formula & symmetry & functional & remark & result \\
\hline
Ho3AuO6 & P-1 & r2SCAN meta-GGA & - & calculated density 9.83 g/cm3; E_hull (compound itself excluded from the hull) -30 meV per atom \\
CsTlTe & Pnma & GGA-PBE & - & E_f -0.72 eV/atom \\
Mg3Mn2Co2H12 & Pm & r2SCAN meta-GGA & the magnetic order is undecided & max. atomic moment 2.64 μB; magnetization 0.71 T; magnitude of the spin polarization at the Fermi level 4 %; FM stabilisation energy against the most favourable competing order 4 meV per magnetic atom \\
Cd3Cr2O6 & C2/m & r²SCAN+U & - & E_f -1.66 eV/atom \\
LiMnF4 & P21/c & r²SCAN+rVV10 & - & max. atomic moment 3.20 μB; magnetization 0.00 T; FM stabilisation energy against the most favourable competing order -2 meV per magnetic atom \\
Na6Ge2O7 & C2/c & HSE06 hybrid DFT & - & calculated electronic band gap 4.66 eV \\
MnPCl8 & I-4 & GGA-PBE & - & E_f -0.80 eV/atom \\
ZrCuAl2 & R-3m & GGA-PBEsol & - & PBEsol orientation-averaged coefficient of linear thermal expansion α at 300 K in the full quasiharmonic approximation 11.1 10⁻⁶/K; magnitude ratio of negative to positive mode contributions to the CTE at 300 K (PBEsol) 0.0 % \\
Ag(AsF6)F & P21/m & r2SCAN meta-GGA & - & decomposition energy per F2 released 2.15 eV per molecule; first-stage gravimetric F2 release capacity 6.0 % \\
CsNaCrO4 & P3 & r2SCAN meta-GGA & - & volume per atom 17.5 Å^3/atom \\
Li2AuBi & Cmcm & GGA-PBE & - & E_f -0.43 eV/atom \\
In2PS & Amm2 & HSE06 hybrid DFT & - & calculated Eg^dir 1.75 eV \\